Calculated properties

In4Zn2Mg5 (space group No. 55) by r²SCAN -> plasma frequency 6.22 eV, rms Fermi velocity 9.48 ×10⁵ m/s, resistivity times mean free path 12.9 ×10⁻¹⁶ Ω m², lowest plasma frequency 5.16 eV, highest plasma frequency 7.23 eV, resistivity times mean free path along best axis 10.4 ×10⁻¹⁶ Ω m²
MgMnIr2 (space group P4/mmm) by r²SCAN -> plasma frequency 3.47 eV, rms Fermi velocity 3.18 ×10⁵ m/s, resistivity times mean free path 16.2 ×10⁻¹⁶ Ω m², lowest plasma frequency 3.03 eV, highest plasma frequency 3.68 eV, resistivity times mean free path along best axis 15.8 ×10⁻¹⁶ Ω m²
Ag4PdCa (space group No. 216) by r²SCAN -> plasma frequency 5.36 eV, rms Fermi velocity 8.87 ×10⁵ m/s, resistivity times mean free path 15.4 ×10⁻¹⁶ Ω m²
Co4As3P (space group Pm) by r²SCAN -> plasma frequency 3.60 eV, rms Fermi velocity 4.40 ×10⁵ m/s, resistivity times mean free path 17.7 ×10⁻¹⁶ Ω m², lowest plasma frequency 3.00 eV, highest plasma frequency 4.28 eV, resistivity times mean free path along best axis 12.6 ×10⁻¹⁶ Ω m²
AlAu2MgBa (space group No. 119) by r²SCAN -> plasma frequency 4.65 eV, rms Fermi velocity 6.48 ×10⁵ m/s, resistivity times mean free path 15.6 ×10⁻¹⁶ Ω m², lowest plasma frequency 3.24 eV, highest plasma frequency 5.21 eV, resistivity times mean free path along best axis 12.4 ×10⁻¹⁶ Ω m²
PtCo3Sc2 (space group No. 166) by r²SCAN -> plasma frequency 3.23 eV, rms Fermi velocity 3.60 ×10⁵ m/s, resistivity times mean free path 19.5 ×10⁻¹⁶ Ω m², lowest plasma frequency 2.92 eV, highest plasma frequency 3.38 eV, resistivity times mean free path along best axis 18.4 ×10⁻¹⁶ Ω m²
Ga3Ti2Sc4N3 (space group No. 15) by r²SCAN -> plasma frequency 3.26 eV, rms Fermi velocity 3.49 ×10⁵ m/s, resistivity times mean free path 18.2 ×10⁻¹⁶ Ω m², lowest plasma frequency 1.32 eV, highest plasma frequency 3.90 eV, resistivity times mean free path along best axis 12.9 ×10⁻¹⁶ Ω m²
thallium monotelluride (TlTe) (space group No. 140) by r2SCAN+rVV10 -> plasma frequency 2.26 eV, rms Fermi velocity 4.76 ×10⁵ m/s, resistivity times mean free path 54.2 ×10⁻¹⁶ Ω m², lowest plasma frequency 1.23 eV, highest plasma frequency 3.51 eV, resistivity times mean free path along best axis 26.2 ×10⁻¹⁶ Ω m²
Al2PtZr2 (space group No. 127) by r²SCAN -> plasma frequency 1.99 eV, rms Fermi velocity 2.83 ×10⁵ m/s, resistivity times mean free path 39.7 ×10⁻¹⁶ Ω m², lowest plasma frequency 1.77 eV, highest plasma frequency 2.36 eV, resistivity times mean free path along best axis 31.7 ×10⁻¹⁶ Ω m²
Al3Mg6Ba2 (space group No. 189) by r²SCAN -> plasma frequency 3.15 eV, rms Fermi velocity 4.12 ×10⁵ m/s, resistivity times mean free path 21.7 ×10⁻¹⁶ Ω m², lowest plasma frequency 2.28 eV, highest plasma frequency 4.41 eV, resistivity times mean free path along best axis 11.5 ×10⁻¹⁶ Ω m²
AlGa4Ag3Ca2 (space group No. 115) by r²SCAN -> plasma frequency 5.82 eV, rms Fermi velocity 8.14 ×10⁵ m/s, resistivity times mean free path 12.1 ×10⁻¹⁶ Ω m², lowest plasma frequency 4.91 eV, highest plasma frequency 6.23 eV, resistivity times mean free path along best axis 10.5 ×10⁻¹⁶ Ω m²
Ru2Y3Ca (space group No. 123) by r²SCAN -> plasma frequency 3.83 eV, rms Fermi velocity 4.81 ×10⁵ m/s, resistivity times mean free path 17.4 ×10⁻¹⁶ Ω m², lowest plasma frequency 3.36 eV, highest plasma frequency 4.62 eV, resistivity times mean free path along best axis 11.8 ×10⁻¹⁶ Ω m²
In2Ag4Ba (space group No. 140) by r²SCAN -> plasma frequency 4.47 eV, rms Fermi velocity 6.09 ×10⁵ m/s, resistivity times mean free path 16.2 ×10⁻¹⁶ Ω m², lowest plasma frequency 4.01 eV, highest plasma frequency 5.27 eV, resistivity times mean free path along best axis 11.4 ×10⁻¹⁶ Ω m²
MgSc3 (space group No. 194) by r²SCAN -> plasma frequency 2.64 eV, rms Fermi velocity 2.30 ×10⁵ m/s, resistivity times mean free path 17.4 ×10⁻¹⁶ Ω m², lowest plasma frequency 2.30 eV, highest plasma frequency 3.23 eV, resistivity times mean free path along best axis 12.1 ×10⁻¹⁶ Ω m²
Zn2Pd5ScCa2 (space group No. 127) by r²SCAN -> plasma frequency 3.90 eV, rms Fermi velocity 5.46 ×10⁵ m/s, resistivity times mean free path 18.8 ×10⁻¹⁶ Ω m², lowest plasma frequency 3.30 eV, highest plasma frequency 4.89 eV, resistivity times mean free path along best axis 12.9 ×10⁻¹⁶ Ω m²
Ti3Ge (space group No. 59) by r²SCAN -> plasma frequency 2.34 eV, rms Fermi velocity 2.42 ×10⁵ m/s, resistivity times mean free path 23.6 ×10⁻¹⁶ Ω m², lowest plasma frequency 2.10 eV, highest plasma frequency 2.69 eV, resistivity times mean free path along best axis 18.7 ×10⁻¹⁶ Ω m²